Computed values

We ran r2SCAN+U on CsBaNpBr6 [P-31c] and found that its formation energy is -2.15 eV/atom.
We ran r²SCAN on tetragonal Sc<sub>2</sub>IrZn [P4/mmm, tetragonal] and found that its formation energy is -0.77 eV/atom.
We ran r²SCAN on tetragonal Mn<sub>3</sub>Pd<sub>2</sub>Au [P4/mmm, tetragonal] and found that its formation energy is -0.46 eV/atom.
When monoclinic BaSr<sub>3</sub>P<sub>2</sub>Br<sub>2</sub> [Cm, monoclinic] is calculated with r2SCAN+rVV10, the formation energy is -1.83 eV/atom.